r2SCAN+rVV10 gives H/Cu(110) with 11.2 H atoms nm⁻² adsorbed on the originally clean surface (0.72 nm² slab cell) (remark: from a provisional projection) an arithmetic mean of the H-Cu ICOHP over added H atoms bonded to 3 Cu of -1.31 eV and an ICOBI bond index of the H–Cu bonds, averaged over added H with Cu coordination number 3 of 0.17.